Simulation summary

crystal	space group	system	theory	result
Sc3Pd7	#12	-	BEEF-vdW	density of states within about 0.2 eV of the Fermi energy 0.338 states/eV per atom
MnCoNi2	#123	Fe_Co center, 25% Fe doping	PBEsol	lattice parameter a 3.467 Å; cell parameter along the c axis 3.544 Å; avg. dopant–NN distance (12 neighbors) 2.477 Å